First-principles data

Formula & Space group & System & Method & Remark & E$_{vac}$ − E$_{CBM}$ [eV] \\
\hline
RbTmS$_{2}$ & R-3m & (10-11) facet, terminated by a half-occupied layer of Rb, with S beneath, from the bulk band edges & r²SCAN+rVV10 & 4f levels left out & 1.80 \\
SrZn2As2 & P-3m1 & (10-12) surface, ending in half a plane of Sr over Zn, from the bulk band edges & r²SCAN & - & 2.44 \\
SmCuO$_{2}$ & R-3m & (01-12) facet, O-terminated, with SmCu beneath, from the bulk band edges & r²SCAN & 4f levels left out & 1.97 \\
Ga2TeS2 & I41md & (110) surface, ending in Ga over half a plane of S and Te, from the bulk band edges & r²SCAN+rVV10 & - & 3.38 \\